Computed values

Task: estimate the G0W0 from r²SCAN (with r²SCAN's spin-orbit coupling added) result for Sr2La2Se5 [P-3m1].
Answer: theoretical minimum direct band gap (G0W0+SOC) 3.67 eV and theoretical G₀W₀+SOC gap difference E_g(direct) − E_g(fundamental) 0.31 eV

Q: What does DFT-r2SCAN give for the (10-11) facet of Ba2Cu3Si [P6/mmm]?
A: The surface energy is 0.71 J/m^2.